Calculated properties

amorphous oxide with a metal composition of In:Ga:Zn = 1:3:6, In atom (bonded to 6 O; 3.67 Å from the defect) at interstitial H (charge -1; as H on metal; nearest metals Zn at 1.7 Å, Zn at 1.7 Å, Zn at 2.9 Å, Ga at 3.0 Å and Zn at 3.3 Å)
functional: LAK on r2SCAN geometries
remark: such values missed their lab check, which had only other elements; a learned potential made the glass; usually not the lowest form at this charge; includes a lasting rearrangement of the glass; the sign means little, as η is near 1
C_Q(¹¹⁵In): 59 MHz

amorphous oxide with a metal composition of In:Ga:Zn = 2:1:1, O atom (neighbours Ga at 1.85 Å (which has 4 O), Ga at 1.97 Å (5 O), In at 2.13 Å (6 O); 2.36 Å from the defect) at an O vacancy holding one H (charge +1; as H on metal; the missing O was bonded to 2 Ga and 1 Zn; nearest metals Ga at 1.9 Å, Zn at 1.9 Å, Ga at 2.4 Å, Ga at 2.4 Å and Ga at 3.4 Å)
functional: r2SCAN ΔSCF
remark: not checked against measurements; a learned potential made the glass; without the cell's charged background, about 0.2 eV higher per unit of positive charge
O 1s binding energy relative to the average for oxygen in the defect-free film: 0.31 eV

reaction Ir(C2H4)2(Cp)* → Ir(cyclo[CCHCHCHCH])(C2H4)2* + H* on Ir(211) precovered with 5.5 H per nm², 1.82 nm² surface supercell
functional: r2SCAN+rVV10//rev-vdW-DF2
remark: the same calculation in rev-vdW-DF2 missed its lab check on clean surfaces' barriers; the clean surface's value is doubtful; it binds differently on the clean surface
difference in gas-referenced transition-state energy between the covered and clean surfaces (covered − clean): 1.37 eV

Si2H6 adsorbed on Si-terminated ZrSi2(021) (axes c < a < b)
functional: r2SCAN+rVV10//rev-vdW-DF2
remark: the same calculation in rev-vdW-DF2 missed its lab check on binding energies; a pose with a barely broken bond is lower; some starts fell apart, so it may be short-lived
Gibbs adsorption energy within the harmonic approximation at 200 °C and 10 Pa: 0.66 eV
Gibbs adsorption energy within the harmonic approximation at 300 °C and 10 Pa: 0.90 eV
Gibbs adsorption energy within the harmonic approximation at 400 °C and 10 Pa: 1.14 eV

an isolated pair of neutral Co and Tl atoms, lowest electronic state found, relative to the separate atoms
functional: scalar-relativistic r2SCAN
remark: not checked against measurements; r2SCAN's free Co atom has a configuration that isn't the lowest in CCSD(T); lacks spin-orbit coupling, which matters here
potential energy of interaction with the atoms 1.6 Å apart: 12.52 eV
potential energy of interaction with the atoms 1.8 Å apart: 4.046 eV
potential energy of interaction with the atoms 2 Å apart: 0.378 eV
potential energy of interaction with the atoms 2.2 Å apart: -1.252 eV
potential energy of interaction with the atoms 2.4 Å apart: -1.873 eV

the gas-phase ion-pair formation e⁻ + PtCl(CO)2 → PtCl(CO)⁻ + CO⁺ + e⁻
functional: B2GP-PLYP-D3(BJ)//ωB97X-D3(BJ)
remark: not checked against measurements
E$_{th}$ (thermochemical, 0 K): 11.30 eV

gaseous Rh(OMe), name: methoxorhodium
functional: CCSD(T)//ωB97X-D3(BJ)
remark: not checked against measurements; a ground state's spin is unsure; not a one-electron transition, so may not be a spectrum's first strong band
anion VDE: 1.22 eV

one oxygen atom introduced into the amorphous TaC structure, mean over cells, at the highest saddle of the easiest endless path
functional: DFT-r2SCAN
remark: a learned potential made the glass
distance from O to the nearest host atom: 1.93 Å
coordination number of O: 2.7

clean (0001) surface of ruthenium, RuO4 adsorbed on a full inhibitor layer of 1,2,4-triazole (bound by triazole → C2H3N3*; 3.8 per nm²), less one molecule per cell,, 1.57 nm² surface unit cell
functional: transition-state theory on rev-vdW-DF2//r2SCAN+rVV10
remark: not checked against measurements; with estimated vibrations
molecular desorption activation energy from the local Arrhenius slope at 250 °C: 3.42 eV
decadic logarithm of the molecular desorption rate constant in s⁻¹ at 150 °C: -23.0
decadic logarithm of the molecular desorption rate constant in s⁻¹ at 250 °C: -15.2
decadic logarithm of the molecular desorption rate constant in s⁻¹ at 350 °C: -9.9

CH$_3$C(C)CH* dissociation into CH$_3$CCH* and C* on the Al/Co-terminated CoAl(110) surface
functional: rev-vdW-DF2
remark: not checked against measurements
reaction energy relative to isolated adsorbed species, without coadsorbate interactions: -0.51 eV

near-interface V_O in a HfO$_2$/SiO$_2$/Si(001) heterostructure, 2.6 Å into the amorphous SiO2 from interface 1, the upper (001) face of Si against SiO2, total charge 0, reaction: among the atoms of Si-Si + HF, a step that breaks F-H and forms Hf-O, O-Hf, Si-H and Si-F
functional: r2SCAN+rVV10
remark: one path at one site in one model; a more direct path may be much lower; not checked against measurements
reverse barrier: 4.40 eV

Al3Nb [I4/mmm], randomly placed Al atoms on Nb sites, D022 structure, 3.1 per 100 lattice sites, or 12% of the Nb sites, atoms at rest, averaged over directions
functional: r2SCAN + Kubo-Greenwood on PBEsol geometries
remark: not checked against measurements; the host has few or slow carriers, so it may be off severalfold
residual resistivity ρ$_0$: 298 μΩ cm
ratio of residual resistivity ρ$_0$ to defect content: 95 μΩ cm per % of sites

amorphous InGaZnO4 of low density (4.75 g/cm³), O vacancy holding one H (charge 0; with one electron trapped on metals)
functional: HSE06 on r2SCAN geometries
remark: not checked against measurements; a learned potential made the glass; such forms are almost never the stable ones; some sites may ionize in a larger cell
site-averaged root-mean-square width of the overall ESR hyperfine envelope from In, Ga and H nuclei (12 sites): 509.3 mT
SD of the complete ESR hyperfine pattern from In, Ga and H (minimum of 12 sites): 74.8 mT
second-moment width √M$_2$ of the whole EPR spectrum from In, Ga and H hyperfine couplings (highest of 12 sites): 841.3 mT
1σ variation in the total rms hyperfine broadening of the ESR spectrum by In, Ga and H nuclei over 12 sites: 269.2 mT

interstitial H in amorphous In-Zn oxide (In:Zn = 5:1)
functional: DD-PBE0
remark: a learned potential made the glass; not checked against measurements
site-to-site spread (1σ) in the (+1/-1) defect level with only the hydride included in charge state -1: 0.20 eV

formation of CH3N(CH2)NH2* and H* from (CH3)2NNH2* on the Mo/N-terminated β-Mo2N(001) slab
functional: RPBE//rev-vdW-DF2
activation energy from the adsorbed reactant: 0.80 eV
apparent activation barrier, referenced to the gas-phase reactant: 0.27 eV

the reaction MoOCl4* → MoOCl3* + Cl* on Si-terminated tetragonal MoSi2(112) precovered with 16.9 Si per nm², 1.24 nm² cell
functional: rev-vdW-DF2
remark: this method missed its lab check on clean surfaces' barriers; the layer has a lower arrangement that the search missed; the saddle has no imaginary mode on a rigid slab; the surface itself rearranges; counts from the reactant's rearranged layer; the saddle is mainly another motion than the bond's breaking
apparent activation barrier, referenced to the gas-phase reactant: -2.39 eV
difference in gas-referenced transition-state energy between the covered and clean surfaces (covered − clean): 0.33 eV

Ge-doped InAs (F-43m, 6.25% of As sites substituted, 1.1×10²¹ cm⁻³), periodically arranged neutral impurities, cell dimensions from r2SCAN+rVV10 for the undoped crystal, no spin-orbit interaction
functional: TASK on r2SCAN geometries
remark: not checked against measurements
free-hole density normalized to the dopant density (p/N$_{dop}$): 1

non-crystalline In-Ga oxide of metal composition In:Ga = 1:5, O atom (bonded to 1 In and 2 Ga; 2.56 Å from the defect) at an O vacancy (charge +2; the missing O was bonded to 4 Ga; nearest metals Ga at 2.2 Å, Ga at 2.2 Å, Ga at 2.5 Å, Ga at 2.7 Å and Ga at 3.5 Å)
functional: DFT-r2SCAN
remark: such values missed their lab check; a learned potential made the glass
¹⁷O QCC (C_Q): -4.33 MHz
quadrupole asymmetry parameter η: 0.34

gaseous BiI3, name: bismuth triiodide
functional: PBE0-D3(BJ)//ωB97X-D3(BJ)
remark: not checked against measurements; probably a little low, as the bonds to iodine come out too short
VEA: 1.74 eV
anion VDE: 3.54 eV

the gas-phase dissociative ionization e⁻ + GaO(OH) → GaO + OH⁺ + 2 e⁻
functional: PBE0-D3(BJ)//ωB97X-D3(BJ)
remark: not checked against measurements
E$_{th}$ (thermochemical, 0 K): 16.55 eV

zinc- and tungsten-codoped wurtzite GaN, with 12.5% and 4.17% of cation sites occupied, respectively, fully relaxed Ga$_{40}$Zn$_6$W$_2$N$_{48}$ supercell, one special quasi-random structure
functional: DFT-r2SCAN
remark: the same calculation in r2SCAN+rVV10 missed its lab check
high-frequency relative permittivity ε$_∞$ perpendicular to c: 5.84
optical dielectric constant along the c-axis: 6.12

unsupported (001) thin film of I41/amd anatase TiO$_2$ with a thickness of 6 metal-atom layers, 2×2 slab, coverage of 1 H$_2$O per 57 Å² on each face
functional: r2SCAN+rVV10
remark: this method missed its lab check
surface energy σ (mean of both faces, relative to the crystal and free H2O at 0 K): 0.96 J/m^2
mean H$_2$O uptake energy per molecule, relative to the adsorbate-free film (negative if downhill): -1.408 eV

amorphous Si3N4 with 4.3 NH2 and 4.3 NH per nm², O atom (in CO2; bonded to C; accepting 2 H bonds from N) of reacted CO2 (turned into CH2NO2 (with NH2 from the slab, on Si)), coverage 0.86 per nm²
functional: r2SCAN on r2SCAN+rVV10 geometries
remark: one small patch, and a learned potential made the glass; the surface is metastable, as it has a lower form; other products may be lower
ground-state q$_{Bader}$(O): -1.23 e
Bader charge on O in the core-hole state, including the charge of the hole: -0.68 e
adsorbate Bader electron gain in the core-hole state (overstates charge transfer): 0.35

hydrogen interstitial defect in a-In-Ga-O, In/Ga = 1/1, 180-atom supercell, sample 3, E$_F$ at the CBM, referenced to ½H$_2$
functional: DFT-r2SCAN
remark: a learned potential made the glass; not checked against measurements; includes a lasting rearrangement of the glass
E$_{form}$ at the most stable site (OH beside 2 trapped e⁻, q = -1): 0.34 eV

pseudomorphic Zn on Cu(100)
functional: rev-vdW-DF2
remark: the same calculation in r2SCAN+rVV10 missed its lab check on wetting
energy per atom to add ML 1, referenced to strain-free bulk metal (negative if wetting): -0.33 eV
formation energy per atom of monolayer 2 relative to the unstrained bulk metal: 0.04 eV
formation energy per atom of monolayer 3 relative to the unstrained bulk metal: 0.07 eV
change in surface energy on adding the first monolayer, relative to the bulk metal: -0.80 J/m^2
adsorption energy per atom of the first monolayer, free-atom reference (positive = exothermic): 1.43 eV
energy per atom to bury the first monolayer beneath the top substrate layer: 0.21 eV

TiN [Fm-3m], free-standing 0.48 nm diameter [100] nanowire, 8 atoms per repeat, as Ti4N4
functional: DFT-r2SCAN
remark: this method missed its lab check on elements' work functions
Φ: 2.59 eV

CH$_3$CHCHC* → CH$_2$CHCHC* + H* on the Si-terminated CoSi$_2$(111) surface
functional: r2SCAN+rVV10//rev-vdW-DF2
remark: not checked against measurements
reaction energy relative to isolated adsorbed species, without coadsorbate interactions: 0.19 eV

formation of a rearranged Si(CF$_3$)⁺ ion via e⁻ + Si(CF$_3$)Cl → Si(CF$_3$)⁺ + Cl + 2e⁻ in the gas phase
functional: ωB97M-V//ωB97X-D3(BJ)
remark: not checked against measurements
E$_{th}$ (thermochemical, 0 K): 10.95 eV

Rh [Fm-3m], interstitial N, most stable site, N next to 6 Rh, N taken from N2 gas
functional: r2SCAN+rVV10 on rescaled r2SCAN geometries
remark: the same calculation in r2SCAN missed its lab check on heats of solution
solution energy without ZPE correction: 1.66 eV
zero-point-corrected dissolution energy (zero-point term from r²SCAN): 1.67 eV

the bcc Mo(110) / 6 atomic planes of O-terminated monoclinic MoO2(010) / bcc Mo(110) junction, listed from the bottom up, matched at 12:3:12 surface cells, strained by up to 2.8%, each crystal's close-packed rows turned from the last one's by 12° then 12°
functional: RPBE
remark: the same calculation in r2SCAN missed its lab check; an idealized interface; a layer is distorted or partly rebuilt; a lower structure may exist
interface work of adhesion, MoO$_2$/top Mo: 2.12 J/m^2

glassy AlF$_3$, reaction Al* + F* + HCOOH(g) → Al(HCOO)* + HF(g) at a top Al atom (originally bonded to 5 F), surface unit cell of 1.39 nm²
functional: r2SCAN+rVV10
remark: not checked against measurements; one site of one small amorphous model
ΔE of ligand uptake: -0.40 eV

gas-phase dissociative ionization e⁻ + SbH2(SiMe3) → SbH(SiMe3)⁺ (rearranged) + H + 2 e⁻
functional: CCSD(T)//ωB97X-D3(BJ)
remark: not checked against measurements
E$_{th}$ (thermochemical, 0 K): 10.40 eV